At the r²SCAN+U level, SnTi7Cr8F48 (No. 139) shows a density of 2.95 g/cm³ and an energy above competing phases of 89 meV/atom.
At the derived from HSE06, and from the study of self-trapping (r²SCAN, with the carrier's self-interaction removed), with any spin-orbit correction level, Ta2Bi4O11 (No. 2) shows a computed band gap, with any spin-orbit shift, less the depth of the self-trapped hole's level of 2.38 eV.
At the r2SCAN level, Sn4Cu4Pr3 (No. 71) shows a formation energy of -0.58 eV/atom.
According to r²SCAN+rVV10, Ti4CN2 (130) (No. 63) has a surface energy of 2.34 J/m2.
At the r2SCAN level, Rh3BaSb2 (11-3) (No. 12) shows a work function of 3.54 eV.
At the r2SCAN level, AgBa6P2 (No. 162) shows a bulk modulus of 18 GPa.
At the r²SCAN+U level, MgWF6 (R-3) shows a bulk modulus of 22 GPa.
At the r²SCAN+rVV10 level, TcCd24Hg7Te32 (No. 215) shows a formation energy of -0.39 eV/atom.